DFT results

α-cristobalite SiO2(101) with a single-silanol density of 4.9 nm⁻², band of the twist of CH2 bonded to two C (mixed with the wag of CH2 bonded to two C; the higher in wavenumber of 2 such; one mode per cell) at the reacting site after the step Ru(chd)(CO)3 → Ru(chd)(CO)2* + CO (chd = 1,3-cyclohexadiene), lateral cell size 1.6 nm² by rev-vdW-DF2 (remark: not checked against measurements; the product may have lower forms) → absolute IR intensity A per cell (E-field perpendicular to the surface) 0.4 km/mol